Simulation summary

[DFT-LDA] BSiPN4 (R3), neutral P vacancy, 49-atom cell: net spin moment of the cell = 1 μB, largest spin moment on one atom = 0.706 μB
[GGA-PBEsol] Ge₃SiC₄ (#6), neutral antisite carbon on the germanium sublattice (C_Ge) (1-fold site), 32-atom supercell, elemental reference states: formation energy = 1.41 eV
[r²SCAN] Sb₄Se₃Te₃ (#71): volume = 29.4 Å³ per atom
[OFR2] hexagonal GaYO₃ (#185), phosphorus on the oxygen site (P_O) (site 3 of 4), site fraction 1/18: computed gap between filled and empty levels = 0.625 eV
[TASK] K2NaNbSe4 (I-42m), (100) surface, 8.0 Å film (remark: doubtful: the cells may differ in a second way, such as a distortion that only some of them made, so their differences needn't come from the stated change): computed band gap = 2.71 eV
[GGA-PBEsol] double perovskite WCoSr₂O₆(100) surface (#87), 8.3-Å-thick slab (remark: not the ground state): net magnetic moment = 0.30 μB per atom
[MACE-MPA-0 (machine-learned potential)] hexagonal CdLiBO₃, neutral vacant cadmium site (Va_Cd), 36-atom supercell, elemental reference states: formation energy = 3.95 eV
[GGA-PBEsol] Mn₂Cu₂Ca₃Sb₄ (#164), neutral vacant antimony site (Va_Sb) (3-fold site), 33-atom supercell, elemental reference states: formation energy = 3.55 eV
[HSE] BiK₂Rb(112̄0) surface (#187), 6.2-Å-thick slab: ionization potential = 2.11 eV
[GFN1-xTB (tight binding)] Ge₇C (#25), phosphorus on the germanium site (P_Ge) (site 2 of 5), doped with 7.14% phosphorus: density of states within about 0.4 eV of the Fermi level = 0.156 states/eV per atom
[HSEsol] HfZrCTe (P63mc): density of states within about 0.4 eV of the Fermi level = 0.218 states/eV per atom
[r²SCAN] In2S3 (R-3c), Br substituting for S, 1 in 18: substitution energy = 0.44 eV
[GGA-PBEsol] PdMoHf₂ (#225): formation energy = -0.42 eV per atom
[GGA-PBEsol] stannite-type SnZnCu₂S₄, vanadium on the copper site, site fraction 1/8 (remark: doubtful: the cell isn't fully relaxed): computed gap between filled and empty levels = 0.000 eV
[GGA-PBEsol] Al₃In₅As₈ (#160), nitrogen on the arsenic site (N_As) (site 3 of 8), site fraction 1/24 (remark: doubtful: it relaxed to a cell whose proportions differ from the given one's by over 8%): substitution energy = 0.94 eV
[MS0] CdI2-type VBr₂, isolated sheet, 1-layer (remark: not the ground state): largest spin moment on one atom = 2.682 μB
[r²SCAN] Al₅RhY (#123), cadmium on the aluminum site (Cd_Al) (12-fold site), doped with 10% cadmium: lattice constant a = 4.307 Å, lattice constant c = 6.904 Å, mean distance from the doped site to its 12 nearest neighbours = 3.044 Å, change in volume per atom = 1.866 %
[r²SCAN] Sn₂Zn₂Ba₃ (#12), mercury on the zinc site (Hg_Zn), site fraction 1/8: density of states within about 0.4 eV of the Fermi level = 0.552 states/eV per atom
[BEEF-vdW] ScPo (P63/mmc), (11-20) surface, 8.0 Å film: work function = 3.72 eV
[HISS] SnMgSb₂(110) surface (#122), 6.9-Å-thick slab: ionization potential = 5.38 eV
[r²SCAN] ZrPbF₆(110) surface (#67), 9.3-Å-thick slab: electron affinity = 2.96 eV
[HSE] Al₇GaN₈ (#38), neutral antisite gallium on the aluminum sublattice (Ga_Al) (site 5 of 5), supercell of 64 atoms: computed widest gap near the Fermi level = 4.285 eV, computed gap between filled and empty levels = 4.285 eV
[vdW-DF] Pd₉VHf₂ (#123), neutral antisite palladium on the hafnium sublattice (Pd_Hf), supercell of 24 atoms: density of states within about 0.4 eV of the Fermi level = 0.566 states/eV per atom, spin polarisation near the Fermi level = 35.33 %, net spin moment of the cell = 1.93 μB, largest spin moment on one atom = 1.287 μB
[HSEsol] GaInSSe₂ (#160), isolated sheet, number of layers: 2 (remark: doubtful: the run may have ended in a false, metastable or unconverged electronic or spin state): ionization potential = 4.03 eV